Computed values

* tetragonal intermetallic BaCa<sub>2</sub>LaNi (space group P4/mmm): r²SCAN cell parameter a 5.913 Å, c 5.331 Å, ρ<sub>calc</sub> 3.697 g cm⁻³, mean NN distance 3.045 Å
* Ag2SnSTeSe (space group Cc): AM05 formation energy per atom -0.11 eV per atom
* monoclinic strontium titanium tin oxide Sr<sub>2</sub>TiSnO<sub>6</sub> (space group C2/m): r2SCAN+D3(BJ)-ATM atomic volume 12.5 Å3/atom
* monoclinic GaAl<sub>3</sub>N<sub>3</sub>Sb (space group Cm): r²SCAN wavenumber of the lowest-lying optical phonon at the Brillouin zone centre (negative if imaginary) 83.07 cm^-1
* rhombohedral NaMnCl<sub>3</sub> (sodium manganese trichloride) (space group R-3), +3% biaxial strain in the (11-20) plane: SevenNet-l3i5 (machine-learned potential) (remark: without LO-TO splitting) highest optical phonon frequency at Γ 229 cm^-1
* monoclinic PbCdSSe (space group C2/m): GGA-PBEsol bulk modulus K 64 GPa
* tetragonal sodium copper chloride Na<sub>3</sub>CuCl<sub>4</sub> (space group I-42m): r²SCAN atomic volume 26.4 Å3/atom
* orthorhombic lanthanum zinc silicide La<sub>3</sub>Zn<sub>2</sub>Si (space group Cmmm), on the lattice of La3Zn2Ga: GGA-PBEsol λ 0.797, electron MFP at 300 K 2.206 nm